First-principles data

At the r2SCAN with semicore states level, an O atom (bonded to 2 In and 2 Zn at 1.97 to 2.34 Å) in InGaZnO4 (amorphous, low density, 4.75 g/cm³) (defect-free, quenched sample 3) (remark: such values missed their lab check; a learned potential made the glass) shows a quadrupole coupling C_Q of ¹⁷O of -2.89 MHz.